DFT results

Ba4InTaO8 (Cmmm, orthorhombic) by r²SCAN -> C44 42.9 GPa, C55 65.5 GPa, C66 45.1 GPa
ordered AlSb0.5P0.5 (I-42d, tetragonal) by r2SCAN+rVV10 shifted to the HSE06 gap -> ordinary-ray index of refraction at a wavelength of 589 nm 3.31, refractive index along the c axis at 589 nm 3.29
BaAg5S4 (P-1) by r2SCAN+rVV10 -> C45 5.3 GPa, C46 3.5 GPa, C56 7.0 GPa
Cu2SiTe3 (Cc, monoclinic) by r2SCAN+rVV10 -> m* of holes at 3° from the normal to (001) 0.11 m₀, hole effective mass along b 0.98 m₀, hole effective mass mh* at 3° from [100] 1.5 m₀
CrPd3Au12 (P4/mmm, tetragonal) by r²SCAN -> average volume per atom 16.9 Å³ per atom
Rb2KOsO4 (I4/mmm, tetragonal) by r2SCAN shifted to the HSE06 gap -> ordinary-ray index of refraction at a wavelength of 589 nm 2.09, refractive index along the c axis at 589 nm 1.71
CsSbH2Br8 (P-1, triclinic) by r2SCAN+rVV10 -> CBM effective mass 2.30 m₀
SrPdPtSn (R3m, rhombohedral), 119Sn nuclear gamma resonance (NGR) spectrum by r²SCAN -> δ(Sn) relative to CaSnO3 or SnO2 1.54 mm/s, quadrupole splitting (QS) at the Sn site -1.49 mm/s, principal EFG component Vzz at the Sn site 18.0 ×10²¹ V/m², quadrupole asymmetry parameter for tin 0.00
ScOF (scandium oxyfluoride) (Pbca, orthorhombic) by r2SCAN shifted to the HSE06 gap -> threshold energy for direct absorption of 1 per micrometer 6.68 eV, calculated onset–gap separation (E_onset − E_gap) 0.15 eV, threshold energy for direct absorption of 10 per micrometer 6.95 eV, coefficient of direct absorption for 589 nm light 0.00 per μm, maximum theoretical PV efficiency for a 0.5-micrometer-thick absorber (direct absorption only) 0.0 %
LaYS3 (Pnma) by r2SCAN+rVV10 -> principal EFG component Vzz at the La site -11.5 ×10²¹ V/m², quadrupole asymmetry parameter for lanthanum 0.56, La NQCC (absolute value) 57.4 MHz, highest ν_NQR(La) 11.9 MHz, principal EFG component Vzz at the Y site -2.48 ×10²¹ V/m², quadrupole asymmetry parameter for yttrium 0.75
Pd4CuBi (C2/m) by r²SCAN -> volume-normalized absorption cross section of a small nanosphere in water (400–700 nm) 19 μm²/μm³, volume-normalized absorption cross section of a small nanosphere in water (700–1350 nm) 4.6 μm²/μm³
Ca2PdCu4Ga3 (P-4m2, tetragonal) by r²SCAN -> hyperbolic bandwidth 0.00 eV, absorptive part ε2 of the interband dielectric function averaged from 800 to 2500 nm 39